Calculated properties

[HSE06@PBE] SnSi2O6 (C2), +2% uniaxial strain along [001]: calculated minimum direct band gap = 5.397 eV
[DFT (r2SCAN)] Al6As2PSb3 (P3m1) (remark: without LO-TO splitting): highest-frequency Γ mode without LO–TO splitting = 431 cm⁻¹
[rSCAN] CdF2, sheet: electron affinity χ = 4.58 eV
[SCAN] defect chalcopyrite ZnGa2Se4 (I-4): conduction-band effective mass = 0.16 m_e
[DFT (r2SCAN)] Cu4Pt (R-3m): cell volume per atom = 12.5 Å3/atom
[DFT (PBEsol)] MoO3, two-dimensional crystal: electron affinity χ = 6.85 eV
[DFT (PBEsol)] S3SeTaW, two-dimensional crystal, in-plane uniaxial ε = +2%, ⊥ shortest lattice translation, other dimensions kept constant: calculated electronic band gap = 0.00 eV
[optB88-vdW] GeSi11 (Pmm2): cell volume per atom = 20.7 Å3/atom
[GLLB-SC] GeO4Sn3 (C2/m): conduction-band effective mass = 0.45 m_e
[PET-MAD-S 1.6 (machine-learned potential)] farringtonite Mg3O8P2 (P2_1/c), shear strain of +1.5% between the [100] and [010] directions: strain energy = 0.256 meV/atom, τ = 0.558 GPa
[DFT (PBE)] TaNb3O8 (Pmmm), +2% biaxial strain in the (010) plane: longest O bond length in the first coordination shell = 2.136 angstrom, ε⊥ (normal to the (010) plane) = -0.907 %
[GFN1-xTB (tight binding)] α-N4Si3, +0.5% (11-20) biaxial strain (remark: doubtful): hole eff. mass (directional harmonic avg.) = 2.502 m_e